Q: What does HSE give for FePtSe$_4$ [P2$_1$/c, #14] (remark: doubtful: it relaxed to a cell whose proportions differ from the given one's by over 8%)?
A: The V/N is 18.3 A^3/atom.

Task: estimate the PET-OMAD-S (machine-learned potential) result for Y$_7$Ir$_2$Te$_2$ [Imm2, #44] (+1% biaxial strain parallel to (010)).
Answer: V/N 26.2 A^3/atom

Task: estimate the r²SCAN result for Co2Se3 [P21/m] (+1% uniaxial strain along [001]).
Answer: V/N 17.4 A^3/atom

Q: What does PET-MAD-S 1.6 (machine-learned potential) give for Al$_4$GeSb$_2$Se [I$\bar{4}$2m, #121]?
A: The V/N is 26.5 A^3/atom.